| Compound | Space group | Case | Functional | Remark | Result |
|---|---|---|---|---|---|
| (CH3)3CNH2* → CH3C(CH2)(CH3)NH2* + H* on Cp-precovered Ir(111) (1.9 Cp/nm²) | - | surface cell area 1.61 nm² | RPBE//rev-vdW-DF2 | the layer has a lower arrangement that the search missed; the clean surface's cell may differ in width | transition-state destabilization relative to the clean surface, both energies referenced to the gas (positive = less stable) 0.76 eV |
| HfZrO4 (hafnium zirconium oxide) | #7 | N_O, O site, 2 Hf + 2 Zr neighbours at a mean 2.19 Å, net moment 0 μB at charge +5 and 1 μB at charge +4, metastable form at charge +5 | DFT-r2SCAN | it has rearranged away from the named sites; one charge is never the lowest (negative U); an unsure charge correction; one charge would lose its carrier to a band; a lower structure may be missing; the host also self-traps holes; from an extrapolated curve; such barriers missed their lab check, and real ones can be far lower | ΔEb for h⁺ capture (Marcus), initial charge state +4 0.46 eV |
| In-Ga-O in the amorphous phase (In:Ga at. ratio 3:1) | - | O atom (bonded to 4 In at 2.17 to 2.53 Å), defect-free quenched configuration #6 | LAK on r²SCAN geometries | such values missed their lab check; a learned potential made the glass | C_Q(¹⁷O) 3.22 MHz |
| AlN(10-10), with one NH2 on each top Al and one H on each top N | - | reaction N-H* + AlHMe2 → N-AlMe2* + H2 (first ligand exchange), 0.93 nm² cell | HSE06-D3(BJ)//r²SCAN+rVV10 | not checked against measurements; includes a rearrangement after desorption | ΔE_des of the gaseous product -1.12 eV |
| HfNI2(a) → HfNI(a) + I(a) on HfN(100)-Hf/N | - | - | rev-vdW-DF2 | - | Hf–I distance in the transition state, breaking bond 3.66 angstrom; imaginary frequency of the transition state (magnitude, rigid slab) 23 1/cm; net charge on the adsorbate at the saddle point (Bader partitioning) -1.21 e; ZPE correction to the forward barrier -0.01 eV |
| hexagonal La2O3 | - | Si_La, charge -1, Cs symmetry, local vibrational mode: the highest of 2, mainly a stretch of O-Si | HSE06 at r²SCAN's lattice | its lab check passed, but had no case like this; the structure may be metastable in r2SCAN | harmonic wavenumber 685 1/cm |
| amorphous oxide with a metal composition of In:Ga:Zn = 10:1:1 | - | O atom (bonded to 4 In; 3.76 Å from the defect) at an O vacancy (charge +2; the missing O was bonded to 2 In and 1 Zn; nearest metals Zn at 2.2 Å, In at 2.3 Å, In at 2.9 Å, Ga at 3.0 Å and In at 3.6 Å) | DFT-r2SCAN | not checked against measurements; a learned potential made the glass; without the cell's charged background, about 0.2 eV higher per unit of positive charge; with the core hole its sign may differ | initial-state O 1s core-level binding energy shift relative to the O average in the defect-free film 0.75 eV; O 1s binding energy shift in the initial-state approximation, relative to the same atom without the defect 0.15 eV |
| hydroxylated m-HfO2(-111) surface (OH coverage: 2.3 nm⁻² terminal, 2.3 nm⁻² bridging) | - | band of the symmetric Mo-O stretch of O bonded to Hf and Mo (one mode per cell) at the reacting site after the step O-MoO2Cl* + H2O → O-MoO2(OH)* + HCl (earlier: MoO2Cl2 binds at O-H and loses Cl as HCl), cell area 1.3 nm² | DFT-PBEsol | the product may have lower forms | mean bond length ⟨r⟩ of the stretching bonds 1.765 angstrom |